{"compound": "amorphous InGaZnO4 of low density (5.53 g/cm³)", "system": "11 O atoms (those within 4 Å of the defect) at an O vacancy (charge +2; the missing O was bonded to 1 In and 3 Zn; nearest metals Zn at 2.1 Å, In at 2.2 Å, Zn at 2.7 Å, Zn at 2.8 Å and Ga at 3.3 Å)", "method": "DFT-r2SCAN", "remark": "not checked against measurements; a learned potential made the glass; without the cell's charged background, about 0.2 eV higher per unit of positive charge", "mean initial-state O 1s binding-energy shift (relative to the same atoms without the defect) [eV]": 0.36}